DFT results

formula  space group  functional  formation energy from the elements [eV/atom]
ordered In0.25Al0.5Ga0.25As0.25P0.75  Pm  r2SCAN+D4  -0.5